{"formula": "B32BrCu2Li6Ti12", "sg": "No. 166", "xc": "r2SCAN meta-GGA", "formation enthalpy [eV/atom]": -0.84}
{"formula": "SrGe", "sg": "P21/c", "xc": "r2SCAN meta-GGA", "formation enthalpy [eV/atom]": -0.65}